Calculated properties

[DFT-PBEsol] intermetallic Ni2Cu (I4/mmm): length of lattice vector a = 2.469 angstrom, c = 10.51 angstrom, mass density = 9.380 g cm⁻³, average distance from each atom to its closest neighbor = 2.437 angstrom, distance from nickel to the closest atom in its first coordination shell = 2.421 angstrom, largest Ni–ligand distance in the first coordination shell = 2.500 angstrom
[DFT-PBE] rock-salt EuS (Fm-3m), -0.8% uniaxial strain along [111]: length of lattice vector a = 5.828 angstrom, mass density = 6.175 g cm⁻³, average distance from each atom to its closest neighbor = 2.914 angstrom, distance from europium to the closest atom in its first coordination shell = 2.914 angstrom, largest Eu–ligand distance in the first coordination shell = 2.914 angstrom, mean transverse normal strain = 0.217 % [lab value: unstrained EuS (cubic, Fm-3m): density = 5.75 g/cm³ (theoretical density); unstrained EuS (fcc, Fm-3m): a = 5.968 Å (298 K)]
[revPBE] B2 MnNi: total magnetic moment per atom = 2.17 μ_B/atom
[PBE+D3(BJ)] MoW3S7Se (P3m1), (0001) in-plane biaxial strain of +2%, no out-of-plane cell relaxation: energy relative to the unstrained structure = 12.38 meV/atom, ⟨σ∥⟩ (tension positive) = 5.386 GPa